DFT results

Within GGA-PBEsol, trigonal TlPbCsCl₆ [P312] is found to have a formation enthalpy of -1.22 eV atom⁻¹. Within PET-OMAD-S (machine-learned potential), a neutral Ge vacancy in Mg3Rh3Ge [R-3m] (28-atom cell, from the pure elements) is found to have a defect formation enthalpy ΔHf of 3.48 eV. Within r2SCAN meta-GGA, tetragonal ZnMo₂Ti₃ [P4/mmm] is found to have a formation enthalpy of -0.14 eV atom⁻¹. Na replacing Si in tetragonal dizirconium silicide [I4/mcm] (1 in 8) was studied in WC (remark: doubtful: it includes the strain energy of another functional's geometry), where its substitutional energy equals 5.30 eV. Within HSE06 hybrid DFT, hexagonal Ga₃PdLa₃Ge₂ [P6̄2m] is found to have a formation enthalpy of -0.87 eV atom⁻¹. A neutral vacancy on the Ga sublattice in rhombohedral GaInSc₂N₄ [R3m] (32-atom cell) was studied in r2SCAN+D3(BJ)-ATM (remark: doubtful: the moment doesn't fit the electron count, so bands are partly filled on this k-mesh), where its total spin moment per cell equals 2.389 μB and its largest atomic spin magnetic moment equals 0.528 μB. N replacing O (1-fold site) in trigonal YBaP₂O₈ [P3̄m1] (1 in 24) was studied in vdW-DF3-opt2, where its density of states N(E) averaged over approximately EF ± 0.4 eV equals 0.621 states/eV per atom. Within GGA-PBEsol, Pb replacing W in orthorhombic WBa₂O₅ [Pnma] (1 in 4) is found to have a substitutional energy of 8.73 eV. monoclinic Co₂Ir₃W(110) surface [C2/m] (7.6 Å film) was studied in HSE06 hybrid DFT (remark: doubtful: it includes the strain energy of another functional's geometry), where its surface energy per unit area equals 2.84 J/m². Lu substituting for Sn in rock-salt SnSe [Fm-3m] (1 in 16) was studied in r2SCAN meta-GGA, where its length of lattice vector a equals 6.017 Å, its ⟨d⟩ from the doped site to its 6 NNs equals 2.864 Å and its volumetric strain based on volume per atom equals -0.276 %. tetragonal Bi₂SnCd(110) surface [I4̄2d] (9.5 Å film) was studied in r2SCAN meta-GGA, where its surface energy per unit area equals 0.35 J/m². Within DFT-LDA, rhombohedral CuZr₄C₂N(112̄0) surface [R3̄m] (8.2 Å film) (remark: doubtful: it includes the strain energy of another functional's geometry) is found to have a surface energy per unit area of 2.71 J/m². Within r2SCAN meta-GGA, a neutral C-on-Sn antisite in SnSi5CGe5 [Pmm2] (48-atom cell, from the pure elements) is found to have a defect formation enthalpy ΔHf of 1.34 eV. Within HSE06 hybrid DFT, orthorhombic PtNbB [Cmcm] is found to have a density of states N(E) averaged over approximately EF ± 0.4 eV of 0.294 states/eV per atom. Within HSE06 hybrid DFT, tetragonal CuRh₅Fe₄(101) surface [P4/mmm] (11.7 Å film) (remark: doubtful: it includes the strain energy of another functional's geometry) is found to have a surface energy per unit area of 2.38 J/m². Within GGA-PBEsol, the (100) surface of YNi2Al2 [I4/mmm] (7.9 Å film) is found to have a calculated energy band gap of 0.00 eV. Within PET-OMat-S (machine-learned potential), tetragonal SnYLa₂ [P4/mmm] is found to have a bulk modulus of 43 GPa. Within DFT-LDA, the (0001) surface of Li2ZnSi [P63/mmc] (16.3 Å film) is found to have a WF of 2.13 eV. hexagonal NaICl₂(101̄0) surface [P6₃/mmc] (7.6 Å film) was studied in DFT-LDA, where its electron affinity equals 4.92 eV. A neutral vacancy on the Ti sublattice (next to 8 Ni and 6 Ti) in tetragonal Ni₂MoTi₃ [P4/mmm] (24-atom cell, from the pure elements) was studied in BLYP (remark: doubtful: it includes the strain energy of another functional's geometry), where its defect formation enthalpy ΔHf equals 1.42 eV. O replacing N (site 2 of 3) in trigonal Al₂Ti₈C₃N₃ [P3m1] (11.1% O) was studied in MS-PBEl, where its density of states N(E) averaged over approximately EF ± 0.4 eV equals 0.397 states/eV per atom. Within optB86b-vdW, Cd replacing In (site 1 of 2) in rhombohedral InKCl₃ [R3] (1 in 8) (remark: doubtful: it includes the strain energy of another functional's geometry) is found to have a substitutional energy of 0.74 eV. Within HSE06 hybrid DFT, a (112̄0)-oriented slab of GaRhCaSr (about 11 Å thick (on the ordered crystal's own axes)) (remark: doubtful: this k-mesh is coarse for a metal) is found to have a WF of 3.01 eV. orthorhombic Cu₂MgSiS₂Se₂ [Fmm2] was studied in r2SCAN+SOC, where its orientationally averaged effective hole mass (harmonic average) equals 0.607 m₀. Within HSE06 hybrid DFT, Rh3InGaS2 [R-3m] is found to have a bulk modulus of 122 GPa. Se replacing Te in a sheet of tungsten(IV) telluride (12.5% Se) was studied in HSE06 hybrid DFT, where its calculated width of the largest electronic gap close to EF equals 1.549 eV and its calculated gap between the highest occupied and lowest unoccupied levels equals 1.549 eV. Within MACE-MPA-0 (machine-learned potential), rhombohedral Co₂Fe₅ [R3̄m] is found to have an isotropic shear modulus μ (Hill approximation) of 104.5 GPa, a VRH Young's modulus of 269.8 GPa, a c11 of 382.4 GPa, a c12 of 150.7 GPa, a c13 of 118.6 GPa and a c33 of 391.3 GPa. monoclinic Al₃In₅P₃As₅ [Pm] was studied in HSE06 hybrid DFT, where its calculated width of the largest electronic gap close to EF equals 1.518 eV and its calculated gap between the highest occupied and lowest unoccupied levels equals 1.518 eV. Within DFT-LDA, the (11-20) surface of CaIrGaAl [R3m] (8.5 Å film) is found to have a calculated energy band gap of 0.00 eV. Within PBE0, monoclinic AuK₂I₅ [C2/m] is found to have a calculated energy band gap of 1.67 eV. A neutral native Sn interstitial in triclinic Sn₂CuAu [P1] (24-atom cell, from the pure elements) was studied in WC (remark: doubtful: it includes the strain energy of another functional's geometry), where its defect formation enthalpy ΔHf equals 0.98 eV. Nb replacing Sc in tetragonal Sc₂MgSi₂ [P4/mbm] (1 in 12) was studied in GGA-PBEsol, where its substitutional energy equals 0.85 eV.